HSE06 predicts that a neutral vacancy on the lanthanum sublattice (7-fold site) in La3Pt3Ge (P-1) (supercell of 28 atoms) has a density of states within about 0.4 eV of the Fermi level of 0.548 states/eV per atom.
LAK gives Zr2Nb3TaGe4 (Pm) (remark: doubtful: it includes the strain energy of another functional's geometry) an energy of mixing from Zr5TaGe4 and Nb5TaGe4 in the P4/m structure of -12.93 meV/atom.
r2SCAN gives a neutral vacancy on the indium sublattice (site 2 of 5) in Ca3YIn12 (P4/mmm) (supercell of 32 atoms) a density of states within about 0.4 eV of the Fermi level of 0.441 states/eV per atom.
LDA predicts that In2Al4As3Sb3 (P1) has a computed gap between filled and empty levels of 0.190 eV and a computed widest gap near the Fermi level of 0.209 eV.
HSE03 gives the RbTiSe2 (001) surface (C2/c) (8.3 Å thick) (remark: doubtful: it includes the strain energy of another functional's geometry) a surface energy of 0.55 J/m².
WC predicts that H4CuBO4Cl (P4/n) has a largest spin moment on one atom of 0.673 μB.
PBEsol predicts that Ga2SSeTe (Cc) has a transverse speed of sound in a polycrystal of 1.970 km/s and an elastic Debye temperature of 219.0 K.
PBEsol gives NaLiPb2S3 (Cm) (remark: doubtful: the cell and its end members may not have kept one structure) an energy of mixing from Na2Pb2S3 and Li2Pb2S3 in the C2/m structure of 19.36 meV/atom.
PBEsol gives niobium on the germanium site (site 2 of 2) in alpha-germanium nitride (1/12 substitution) a substitution energy of 0.04 eV.
PBEsol gives iridium on the zirconium site in t-zirconia (1/16 substitution) a net spin moment of the cell of 1 μB and a largest spin moment on one atom of 0.526 μB.
r2SCAN predicts that the VPd5 (010) surface (Cmmm) (22.8 Å thick) has a surface energy of 1.50 J/m².
PBEsol predicts that the HfNbNiSi2 (010) surface (C2/m) (7.6 Å thick) has a density of states within about 0.2 eV of the Fermi level of 0.663 states/eV per atom.
PBEsol predicts that ZnHfN2 (R-3m) has a volume of 13.6 Å³ per atom.
r2SCAN predicts that the strontium trisulfide (100) surface (P-42_1m) (16.6 Å thick) has an electron affinity of 3.83 eV.
HSE06 predicts that Co3Si2 (P-3m1) has a density of states within about 0.2 eV of the Fermi level of 0.241 states/eV per atom.
HISS predicts that the Mg2Sc3Pd4 (0001) surface (P-3m1) (8.7 Å thick) (remark: doubtful: it includes the strain energy of another functional's geometry) has a surface energy of 0.97 J/m².